{"compound": "SrGe2O5", "space_group": "P-1", "method": "r2SCAN meta-GGA", "B/G ratio": 2.10, "vl [km/s]": 6.07, "shear wave velocity [km/s]": 3.28, "average acoustic velocity [km/s]": 3.66, "TD [K]": 476, "minimum lattice thermal conductivity [W/(m·K)]": 1.3}
{"compound": "B2H8Pu", "space_group": "R-3m", "method": "r2SCAN meta-GGA", "L*": 37, "CIELAB red-green coordinate a*": 7, "b* value": 3, "C*": 7}